crystal	space group	case	functional	electron-phonon coupling constant
Nb3Ga2 intermetallic	P4/mbm, #127	-	linear response in r²SCAN	0.22
molybdenum nickel boride Mo2NiB2	Immm, #71	-	linear response in r²SCAN	0.246
Lu3SeS2	P-3m1, #164	-	linear response in r²SCAN	1.00
SmPdGa	Pnma	-	linear response in r²SCAN	0.607
Ho4GaGe3	Pmm2	-	linear response in r²SCAN	0.33
yttrium zirconium nickel phosphide YZrNi2P2	P63/mmc, #194	-	linear response in r²SCAN	0.31
Zr4BN2	Cmcm	-	linear response in r²SCAN	0.36
LiCa2Al3 intermetallic	R-3m, #166	-	linear response in r²SCAN	0.47
Sc2AsSe	Imma, #74	spin-orbit: if heavy	linear response in r²SCAN	0.29
bcc Ca	-	-	linear response in r²SCAN	0.20
scandium titanium nitride Sc3TiN4	R-3m, #166	spin-orbit: if heavy	linear response in r²SCAN	0.366
holmium iridium boride Ho3IrB7	Cmcm, #63	-	linear response in r²SCAN	0.27
Nb3Mo3Al2	R32	-	linear response in r²SCAN	0.93
magnesium boride MgB	R-3m, #166	-	linear response in r²SCAN	0.40
LiNiBe4	F-43m	-	linear response in r²SCAN	0.51
samarium thorium nitride SmThN2	R-3m, #166	-	linear response in r²SCAN	0.44
La3OsSi2	Pnma	-	linear response in r²SCAN	1.28
FeB-type TiSi	Pnma, #62	-	linear response in r²SCAN	0.12
Y3Cu2 intermetallic	P4/mbm, #127	spin-orbit: if heavy	linear response in r²SCAN	0.52
CaHfPt2 intermetallic	Fm-3m, #225	-	linear response in r²SCAN	0.65
titanium carbide Ti6C5	C2/m, #12	-	linear response in r²SCAN	0.23
NiAl2	I4/mmm	-	linear response in r²SCAN	0.30
Ca3Cu4Si4	Immm	-	linear response in r²SCAN	0.36
Y3Se2S2	C2/m, #12	-	linear response in r²SCAN	0.26
TmRu2 intermetallic	P63/mmc, #194	-	linear response in PBEsol	0.81
ScZrRu2	Fm-3m	-	linear response in PBEsol	0.13
scandium magnesium nitride Sc3MgN	Pm-3m, #221	-	linear response in PBEsol	0.48
zirconium molybdenum carbide Zr4MoC4	I4/m, #87	-	linear response in r²SCAN	0.48
zirconium niobium carbide Zr2Nb2C3	C2/m, #12	-	linear response in r²SCAN	0.30
calcium ruthenium boride CaRuB	P4/nmm, #129	-	linear response in r²SCAN	0.37
Mo3Al2Si4	C2	-	linear response in r²SCAN	0.40
molybdenum boride Mo5B3	I4/mcm, #140	-	linear response in r²SCAN	0.67